DFT results

- α-cristobalite SiO₂(101) with a single-silanol surface concentration of 4.9 × 10¹⁴ cm⁻², reaction O-Sn(tBu)(NMe2)2* + NH3 → O-Sn(tBu)(NH2)(NMe2)* + HNMe2 (co-reactant's ligand exchange; following O-H* + Sn(tBu)(NMe2)3 → O-Sn(tBu)(NMe2)2* + HNMe2; the grafted Sn is bonded to one O of the surface), 1.63 nm² surface cell: transition-state theory on rev-vdW-DF2//r2SCAN+rVV10 (remark: r2SCAN+rVV10 missed its lab check on barriers; a lower path may exist) base-10 logarithm of the forward reaction rate (s⁻¹ per vacant site) for the gaseous reactant at 1 Torr and 100 °C -1.4, base-10 logarithm of the forward reaction rate (s⁻¹ per vacant site) for the gaseous reactant at 1 Torr and 200 °C -0.7, base-10 logarithm of the forward reaction rate (s⁻¹ per vacant site) for the gaseous reactant at 1 Torr and 300 °C -0.3, base-10 logarithm of the forward reaction rate (s⁻¹ per vacant site) for the gaseous reactant at 1 Torr and 400 °C 0.0, log10 of the rate constant (s⁻¹) for reaction from the adsorbed state at 100 °C 1.4, log10 of the rate constant (s⁻¹) for reaction from the adsorbed state at 200 °C 3.6
- Ge(111) with every top Ge atom bearing a single F, etch step Br2(g) → Br (on a further Ge) + Br (on a further Ge), with the surface's Ge-Ge and Ge-Ge parted, and Ge-F formed, and Ge-F parted (the first reaction of Br2 near the Ge-Ge back bond of (*Ge)GeF3; once the site has reacted with 2 F2), surface unit cell of 1.25 nm²: transition-state theory on rev-vdW-DF2//r2SCAN+rVV10 (remark: r2SCAN+rVV10 missed its lab check on barriers; an adsorbed atom starts beneath the surface; another bond may react more easily) log10 of the rate per vacant site in s⁻¹ for barrier crossing from the gas phase, 1 Torr and 25 °C -7.3, log10 of the rate per vacant site in s⁻¹ for barrier crossing from the gas phase, 1 Torr and 250 °C -3.3, log10 of the rate per vacant site in s⁻¹ for barrier crossing from the gas phase, 1 Torr and 600 °C -1.0, log10 of the rate constant (s⁻¹) from the adsorbed state at 25 °C -0.2, log10 of the rate constant (s⁻¹) from the adsorbed state at 250 °C 5.2, log10 of the rate constant (s⁻¹) from the adsorbed state at 600 °C 8.1